First-principles data

Formula  Symmetry  Functional  Calculated band gap [eV]
Fr3KCl4  #65  HSE06  5.5